Computed values

Calculations on the initial uptake of tetrakis(tert-butoxo)hafnium after the inhibitor bis(dimethylamino)dimethylsilane (100 Pa; a full layer wherever it stays) on clean (111) surface of copper in comparison with amorphous SiO2 bearing 4.1 OH per square nanometer (precursor gas at 10 Pa) with transition-state theory on r2SCAN+rVV10 (no better than guessing on published processes) (remark: this method missed its lab check on sticking probabilities; first steps on ideal surfaces, not a film's selectivity; one patch of a glass that a learned potential made; the limits are for a further step that takes 1 s or no time; the slab has a lower form; this approach missed its lab check on selectivity; uptake on SiO2 may be too high) yield a lower bound on log10(r_uptake on Cu(111) / r_uptake on SiO2) at 350 °C of 11.7 and an upper estimate of log10 of the uptake rate on Cu(111) relative to SiO2 at 350 °C of 15.4.